Cs2SeS2 (Cmc21, orthorhombic) by r²SCAN -> CBM effective mass 0.62 m_e
Fe3MnSi4 (R3) by HSE06 -> D(E) averaged from about 0.2 eV below to about 0.2 eV above E_F 0.133 states/eV per atom, spin polarization near E_F 55.93 %, largest single-site spin moment (m_max) 3.269 Bohr magnetons
Ag4SrCS (P-6m2, hexagonal), same cell size and shape as Na4SrCS by PBEsol -> D(E) averaged from about 0.2 eV below to about 0.2 eV above E_F 0.376 states/eV per atom
Ba3Mg4Zn2Sb6 (P31m, trigonal), -2.4% axial strain in the [11-20] direction by HSE06 -> theoretical min. direct gap 1.221 eV, orientationally averaged effective hole mass (harmonic average) 0.213 m_e, strain-induced change in total energy 3.742 meV atom⁻¹, tension-positive uniaxial stress -1.561 GPa
Sn3Ge2SiN8 (R3m) by GLLB-SC -> orientationally averaged effective hole mass (harmonic average) 0.540 m_e
RuRh4Ni5 (P3m1, trigonal) by r²SCAN -> net magnetization 0.55 μB per atom
IrPt2PdSi4 (Pm, monoclinic) by r²SCAN -> unit-cell edge length a 5.508 Å, lattice parameter b 3.564 Å, c lattice constant 6.026 Å, theoretical density 11.25 g/cm^3, avg. NN distance r_NN 2.414 Å, cell angle beta (conventional cell) 90.45 °
Ta3Cu4 (I4/mmm, tetragonal) by PBEsol+SOC -> D(E) averaged from about 0.2 eV below to about 0.2 eV above E_F 0.737 states/eV per atom